amorphous GaZnO_x (Ga/Zn = 1/2), O atom (bonded to 2 Ga and 1 Zn; to 2 Ga and 2 Zn without the defect; 3.08 Å from the defect) at an O vacancy (charge +2; the missing O was bonded to 1 Ga and 2 Zn; nearest metals Ga at 1.9 Å, Zn at 2.6 Å, Zn at 3.0 Å, Ga at 3.0 Å and Zn at 3.6 Å) by r2SCAN meta-GGA (remark: not checked against measurements; a learned potential made the glass; without the cell's charged background, about 0.2 eV higher per unit of positive charge; with the core hole its sign may differ) → initial-state O 1s core-level shift (CLS) from the mean O binding energy in the defect-free film -0.74 eV, change in the atom's initial-state O 1s binding energy on introducing the defect -0.47 eV
tetragonal SrTiO3 in I4/mcm, no. 140, Co replacing Ti, charge -1, spin 2, about C1 symmetry, nucleus: Ti with 6 O at 1.88 to 2.05 Å, 3.89 Å from the atom with the most spin by PBEsol on HSE06 geometries (remark: hardly checked against measurements for such a metal; the ground state is unsure; some of the distortion may be the host's own) → A_iso(⁴⁷Ti) -0.77 MHz, A_dip(⁴⁷Ti) (A∥ = A_iso + 2A_dip) -0.40 MHz
AlH2(CH2CHCH2) adsorbed on Al-terminated NiAl(100) by rev-vdW-DF2 (remark: some starts fell apart, so it may be short-lived) → change in zero-point energy upon adsorption 0.01 eV, ΔWF on adsorption, 1.0 nm² per adsorbate -0.04 eV, highest-frequency harmonic mode of the adsorbate 3026 cm⁻¹
RuO(cymene) adsorbed on Ru(10-15) precovered with 8.9 O per nm², 1.69 nm² cell, cymene: p-cymene by optB88-vdW//rev-vdW-DF2 (remark: the same calculation in rev-vdW-DF2 missed its lab check on clean surfaces; the layer rearranges into a higher form than its reference, and a lower one may exist; a bond is so stretched that an adsorbate may be little more than its pieces; the layer has a lower arrangement that the search missed; the search may have missed a lower arrangement of the layer; it binds differently on the clean surface) → ΔE_ads relative to the clean surface (positive = weaker adsorption) 1.25 eV